Simulation summary

| Compound | Symmetry | Theory | Wire-grid polarizer extinction ratio at 365 nm [dB] | Wire-grid polarizer transmittance at 365 nm [%] |
|---|---|---|---|---|
| Nb17V6Tc8O16 | P4mm | Meep, on r²SCAN | 34.8 | 66 |